Calculated properties

1. CaMgScIn (F-43m), Li substituting for Mg, 1 in 8: DFT (r2SCAN) lattice constant a 7.391 Å, mean distance between the dopant and its 8 nearest neighbours 3.178 Å, atomic volume change ΔΩ/Ω_0 -0.244 %
2. L12 Co3Ta, molybdenum-on-cobalt substitution, 1 in 24: DFT (PBEsol) lattice constant a 3.611 Å, mean distance between the dopant and its 12 nearest neighbours 2.602 Å, atomic volume change ΔΩ/Ω_0 1.837 %